## F/Cu(110) with 22.3 F atoms nm⁻² adsorbed on the originally clean surface, cell area 0.72 nm²
RPBE//r2SCAN+rVV10 results
remark: a rebuilt layer, which a real surface needn't reach; r2SCAN+rVV10 missed its lab check on level shifts
electronic work function: 6.18 eV
ΔΦ relative to the unmodified surface: 1.89 eV

## I adatom overlayer on Al-terminated CuAl2(001) (θ phase), A = 1.46 nm²
rev-vdW-DF2 results
work function of the adsorbate-covered surface at 0.7 per nm²: 4.47 eV
average net Bader charge on each adsorbate at 0.7 nm^-2: -0.72 e
work function of the adsorbate-covered surface at 1.4 per nm²: 4.43 eV
average net Bader charge on each adsorbate at 1.4 nm^-2: -0.72 e
work function of the adsorbate-covered surface at 2.7 per nm²: 4.51 eV
average net Bader charge on each adsorbate at 2.7 nm^-2: -0.71 e

## pristine Ru(0001), inhibitor layer of diethyl sulfide (bound by Et2S → C2H5S* + C2H5*), A = 1.57 nm², θ = 0.6 molecules nm⁻²
r2SCAN+rVV10 results
remark: this form may be reached only by further steps
vacuum level relative to the Fermi level, E_vac − EF: 4.25 eV

## NO/Pt(111), A = 1.29 nm²
rev-vdW-DF2 results
work function of the adsorbate-covered surface at 7.0 per nm²: 6.01 eV
average net Bader charge on each adsorbate at 7.0 nm^-2: -0.31 e
work function of the adsorbate-covered surface at 9.3 per nm²: 5.90 eV
average net Bader charge on each adsorbate at 9.3 nm^-2: -0.27 e
work function of the adsorbate-covered surface at 11.7 per nm²: 5.72 eV
average net Bader charge on each adsorbate at 11.7 nm^-2: -0.23 e

## an adlayer of MeCp on Ir(111), 1.61 nm² cell
rev-vdW-DF2 results
work function of the adsorbate-covered surface at 0.6 per nm²: 4.93 eV
average net Bader charge on each adsorbate at 0.6 nm^-2: -0.04 e
work function of the adsorbate-covered surface at 1.2 per nm²: 4.43 eV
average net Bader charge on each adsorbate at 1.2 nm^-2: -0.12 e
work function of the adsorbate-covered surface at 1.9 per nm²: 4.01 eV
average net Bader charge on each adsorbate at 1.9 nm^-2: -0.17 e

## Pd grown pseudomorphically on Au(100), 2 atomic layers
r2SCAN+rVV10 results
electronic work function (EWF): 5.10 eV
d_min(first layer–Au_sub): 2.80 Å
q_Bader per atom (first layer): 0.06 e
magnitude of the Hirshfeld spin population N↑ − N↓ per atom in the top layer: 0.28 μB
surface-layer d-band centre with respect to the Fermi level: -1.58 eV

## layer of OH adsorbed on the silicon-terminated (10-11) face of hexagonal-phase MoSi2, A = 1.07 nm²
rev-vdW-DF2 results
remark: the surface itself rearranges
work function of the adsorbate-covered surface at 3.7 per nm²: 4.63 eV
average net Bader charge on each adsorbate at 3.7 nm^-2: -0.80 e
work function of the adsorbate-covered surface at 7.5 per nm²: 4.12 eV
average net Bader charge on each adsorbate at 7.5 nm^-2: -0.81 e
work function of the adsorbate-covered surface at 11.2 per nm²: 4.24 eV
average net Bader charge on each adsorbate at 11.2 nm^-2: -0.81 e

## Al-terminated Al3Ta(110) with an adlayer of N(CH3)2, A = 1.4 nm²
rev-vdW-DF2 results
work function of the adsorbate-covered surface at 0.7 per nm²: 3.75 eV
average net Bader charge on each adsorbate at 0.7 nm^-2: -0.92 e
work function of the adsorbate-covered surface at 1.4 per nm²: 3.53 eV
average net Bader charge on each adsorbate at 1.4 nm^-2: -0.94 e
work function of the adsorbate-covered surface at 2.2 per nm²: 3.36 eV
average net Bader charge on each adsorbate at 2.2 nm^-2: -0.94 e

## bare NiAl(110) following iodine adsorption, 1.1 × 10¹⁴ cm⁻² I added, cell area 0.92 nm²
rev-vdW-DF2//r2SCAN+rVV10 results
remark: r2SCAN+rVV10 missed its lab check on level shifts
electronic work function: 4.65 eV
ΔΦ relative to the unmodified surface: -0.23 eV

## Si-terminated MnP-type RhSi(011) with an adlayer of CH3 (axes b < a < c), A = 1.58 nm²
rev-vdW-DF2 results
work function of the adsorbate-covered surface at 0.6 per nm²: 4.78 eV
average net Bader charge on each adsorbate at 0.6 nm^-2: -0.64 e
work function of the adsorbate-covered surface at 2.5 per nm²: 4.64 eV
average net Bader charge on each adsorbate at 2.5 nm^-2: -0.64 e
work function of the adsorbate-covered surface at 3.8 per nm²: 4.54 eV
average net Bader charge on each adsorbate at 3.8 nm^-2: -0.64 e

## TiSi2 [Fddd], free-standing 0.64 nm thick (001) film, with a the shortest axis and c the longest, 3 atomic layers, with 5.1 O atoms/nm² adsorbed in an ordered layer on the top face
RPBE on rescaled r2SCAN geometries results
remark: this method missed its lab check on elements' work functions
electron work function W, mean of the top and bottom sides: 4.21 eV

## an adlayer of CH3C on Si-terminated tetragonal WSi2(112), 1.24 nm² cell
rev-vdW-DF2 results
remark: the surface itself rearranges
work function of the adsorbate-covered surface at 5.6 per nm²: 3.86 eV
average net Bader charge on each adsorbate at 5.6 nm^-2: -1.72 e
work function of the adsorbate-covered surface at 6.4 per nm²: 3.85 eV
average net Bader charge on each adsorbate at 6.4 nm^-2: -1.71 e
work function of the adsorbate-covered surface at 8.0 per nm²: 3.86 eV
average net Bader charge on each adsorbate at 8.0 nm^-2: -1.70 e